We ran rev-vdW-DF2 on r2SCAN+rVV10 geometries on one H2 molecule on free-standing pristine monolayer 1H-WS2 (remark: r2SCAN+rVV10 missed its lab check on the few such cases measured; assumes that the spin changes freely; the gas bonds to the opening on its way, and may stay there; the molecule splits and forms again on the way; partly strain, at r2SCAN+rVV10's lattice constant) and found that its translocation barrier measured from the physisorption minimum is 5.36 eV. When one Ne atom on free-standing monolayer 1H-MoS2 with two S vacancies, one in each face and as close as they can be is calculated with r2SCAN+rVV10 (remark: r2SCAN+rVV10 missed its lab check on the few such cases measured; bonds of the sheet break open; assumes that the spin changes freely), the translocation barrier measured from the physisorption minimum is 6.12 eV.